Calculated properties

Compound  Symmetry  System  Theory  Remark  Result
tetragonal Ga2BaLi2O2N2  P42/m  temperature: 300  HSE  -  phonon thermal conductivity along c at room temperature from Boltzmann transport calculations with the HSE06 hybrid functional 8.96 W m⁻¹ K⁻¹
Hf2Nb9Tc  C2/m  -  r²SCAN  -  density ρ 9.80 g/cc; energy relative to competing phases 20 meV/atom; cohesive energy 6.48 eV/atom; DOS at E_F 1.20 per eV per atom
rhombohedral SnZrTe3  R-3  -  HSE  -  net magnetic moment μ 0.00 μB per atom
GaSi2PO2N4  P21  -  Boltzmann equation in r²SCAN  -  relative coherence contribution to the lattice thermal conductivity at room temperature (BTE, r2SCAN) 0.44 %; r2SCAN Boltzmann-transport lattice thermal conductivity anisotropy (highest/lowest direction) at room temperature 1.79; lowest directional κ_L at room temperature (r2SCAN) 24.4 W m⁻¹ K⁻¹; mean fractional phonon linewidth at room temperature from r²SCAN Boltzmann transport calculations 0.55 %; average lattice thermal conductivity at room temperature from the Boltzmann transport equation with r2SCAN 35.77 W m⁻¹ K⁻¹
hexagonal Ta3SbS6  P-62m  -  r²SCAN  -  theoretical energy band gap 0.00 eV
B2 LaMg  Pm-3m  -  linear response in r²SCAN  -  electron-phonon mass enhancement parameter λ at the r2SCAN level 0.62
Sc2InAl5  P4/mmm  -  r²SCAN  -  net magnetic moment μ 0.00 μB per atom
tetragonal UK2S4  I4/mmm  -  r²SCAN  -  net magnetic moment μ 0.00 μB per atom
NaMgBi  Pbca  (001) surface  r²SCAN  -  surface energy 0.36 J/m2
tetragonal Ag3YOBr3Cl  P4/nmm  -  Meep, on r²SCAN with the gap of HSE06  -  WGP ER (λ = 193 nm) 41.1 dB; WGP transmittance at 193 nm 28 %
orthorhombic LaPbNaTe3  Imm2  -  r²SCAN+rVV10  -  formation enthalpy -1.25 eV/atom
cubic tantalum(III) fluoride  Pm-3m  start: PBEsol  G₀W₀@PBEsol  -  excited-electron lifetime at 2 eV from one-shot GW on top of PBEsol 1.4 fs; hot-electron inelastic scattering length at 2 eV by G0W0 starting from PBEsol 0.6 nm; hot-electron inelastic scattering length at 5 eV by G0W0 starting from PBEsol 0.2 nm
tetragonal Ga8PdSc2  P4/mmm  -  r²SCAN, from the Fermi surface  -  ⟨ħω_p⟩ 5.38 eV
tetragonal palladium(II) oxide chloride  I41/amd  -  r²SCAN with the gap of HSE06, with independent particles  -  film extinction coefficient at 193 nm 1.11; 193 nm refractive index (RI) of the film 2.31
monoclinic W6O15N  Pm  substrate: Si(001)  r²SCAN  -  ε_misfit on Si(001) (best simple lattice match) 1.6 %; minimal coincident interface area (MCIA) with Si(001) at 2% tolerance 30 Å²
monoclinic TiSi39C40(010) slab  Pm  -  r²SCAN  -  surface energy 2.79 J/m2
monoclinic Cr12O17  C2  -  r²SCAN+U  -  bulk modulus 208 GPa
monoclinic YSb3Se6(101) slab  P21/c  -  r²SCAN  perhaps lowered by a distortion  surface energy 0.19 J/m2
tetragonal Be5Au4Pd  P4/mmm  -  r²SCAN  -  net magnetic moment μ 0.00 μB per atom
cubic Ru2Y  Fd-3m  start: r²SCAN  G₀W₀@r²SCAN  -  G0W0 electron lifetime at 2 eV 6.7 fs; hot-electron inelastic mean free path at 2 eV calculated with G0W0 1.9 nm; G0W0 quasiparticle lifetime of holes 2 eV below the Fermi level 3.3 fs; inelastic mean free path (IMFP) of 2 eV holes from G₀W₀ 1.1 nm; hot-electron inelastic mean free path at 5 eV calculated with G0W0 0.9 nm
orthorhombic carbon diselenide(111) slab  Cmce  -  r²SCAN+rVV10  -  surface energy 0.12 J/m2
CaSnN2  R-3m  wavelength: 355, thickness: 2000, diameter: 50, bias: 3, gap: HSE06, bands: semilocal, electron mobility: 240, hole mobility: 23, shift: 0.3  HSE06, with r²SCAN's spin-orbit correction and a shift set by hand  with an input set by hand  theoretical photodiode band gap 3.15 eV
tetragonal Sc9CO8  I4/mmm  -  GGA-PBEsol  -  density ρ 4.60 g/cc; energy relative to competing phases 10 meV/atom; DOS at E_F 0.32 per eV per atom
tetragonal Ta7HfGe8As7Se  P4mm  -  r²SCAN  -  formation enthalpy -0.46 eV/atom